First-principles data

In₃GaSbAs₃ (Pmm2), -1% equibiaxial strain in (001) | DFT-LDA | elastic strain energy: 1.413 meV/atom | average in-plane stress (σ_xx + σ_yy)/2 (tensile > 0): -0.827 GPa